First-principles data

We ran RPBE//r2SCAN+rVV10 on the reaction Sc* + 3 F* + HBr(g) → Sc vacancy + ScF2Br(g) + HF(g) at a top Sc atom (originally bonded to 5 F) on fivefold site of ScF3(100) (cell area 1.62 nm²) (remark: r2SCAN+rVV10 missed its lab check on which materials etch; the vacancy's form may be peculiar to r2SCAN+rVV10) and found that its overall reaction energy per atom removed is 4.74 eV.

When the reaction Cu* + 2 HCOOH(g) → Cu vacancy holding 2 H + Cu(HCOO)2(g) at a top Cu atom (originally bonded to 3 O) on bare CuO(111) (1.39 nm² cell) is calculated with HSE06-D3(BJ)//r2SCAN+rVV10 (remark: r2SCAN+rVV10 missed its lab check on which materials etch; another spin state is close in energy; r2SCAN+rVV10 distorts this crystal's cell), the overall reaction energy per atom removed is -0.06 eV.

We ran r2SCAN+rVV10 on the reaction Ga* + 3 F* + Al(CH3)3(g) → Ga vacancy + GaF2(CH3)(g) + AlF(CH3)2(g) at a top Ga atom (originally bonded to 3 F and 2 O) on fluorinated β-Ga2O3(010) with 11.6×10¹⁴ F/cm² (cell area 1.37 nm²) (remark: this method missed its lab check on which materials etch; the surface is metastable, as it has a lower form) and found that its overall reaction energy per atom removed is 3.36 eV.

When the reaction Al* + 3 F* + 3 HNMe2(g) → Al vacancy + Al(NMe2)3(g) + 3 HF(g) at a top Al atom (originally bonded to 5 F) on α-AlF3(01-12) at its fivefold site (1.92 nm² cell) is calculated with RPBE//r2SCAN+rVV10 (remark: r2SCAN+rVV10 missed its lab check on which materials etch), the overall reaction energy per atom removed is 6.63 eV.

We ran ωB97M-V//r2SCAN+rVV10 on the reaction In* + 3 F* + SiI4(g) → In vacancy + InF2I(g) + SiFI3(g) at a top In atom (originally bonded to 3 O and 3 F) on fluorinated (111) facet of bixbyite In2O3 carrying 3.4 F per square nanometre (cell area 1.78 nm²) (remark: r2SCAN+rVV10 missed its lab check on which materials etch) and found that its overall reaction energy per atom removed is 5.04 eV.

When the etch reaction ZrF4(s) + 2 Hhfac(g) → ZrF2(hfac)2(g) + 2 HF(g) of bulk solid phase of ZrF4 (space group C2/c) is calculated with HSE06-D3(BJ)//r2SCAN+rVV10 (remark: only r2SCAN+rVV10 has a lab check's verdict), the overall reaction energy per atom removed is 1.94 eV.

When the reaction Ga* + 3 F* + 2 HNMe2(g) → Ga vacancy + GaF(NMe2)2(g) + 2 HF(g) at a top Ga atom (originally bonded to 5 F) on fivefold site of GaF3(01-12) (cell area 2.01 nm²) is calculated with HSE06-D3(BJ)//r2SCAN+rVV10 (remark: r2SCAN+rVV10 missed its lab check on which materials etch), the overall reaction energy per atom removed is 4.91 eV.

We ran rev-vdW-DF2//r2SCAN+rVV10 on the reaction Hf* + 4 F* + 3 SiI4(g) → Hf vacancy + HfFI3(g) + 3 SiFI3(g) at a top Hf atom (originally bonded to 6 F) on amorphous HfF4 (cell area 1.39 nm²) (remark: r2SCAN+rVV10 missed its lab check on which materials etch; one site of one small amorphous model) and found that its overall reaction energy per atom removed is 1.81 eV.

When the etch reaction PdCl2(s) + 2 CO(g) → PdCl2(CO)2(g) of bulk solid phase of PdCl2 (space group Pnnm) is calculated with r2SCAN+rVV10, the overall reaction energy per atom removed is -0.37 eV.

We ran HSE06-D3(BJ)//r2SCAN+rVV10 on the reaction La* + 3 F* + 3 HBr(g) → La vacancy + LaBr3(g) + 3 HF(g) at a top La atom (originally bonded to 9 F) on LaF3 (0001) (cell area 1.33 nm²) (remark: r2SCAN+rVV10 missed its lab check on which materials etch) and found that its overall reaction energy per atom removed is 5.60 eV.

When the reaction Zr* + 4 Hacac(g) → Zr vacancy holding 4 H + Zr(acac)4(g) at a top Zr atom (originally bonded to 6 O) on clean m-ZrO2(-111) (cell area 1.33 nm²) is calculated with r2SCAN+rVV10 (remark: this method missed its lab check on which materials etch), the overall reaction energy per atom removed is -2.40 eV.

When the etch reaction NiCl2(s) + H2O(g) → NiCl(OH)(g) + HCl(g) of bulk NiCl2 (space group R-3m) is calculated with rev-vdW-DF2//r2SCAN+rVV10 (remark: only r2SCAN+rVV10 has a lab check's verdict), the overall reaction energy per atom removed is 2.74 eV.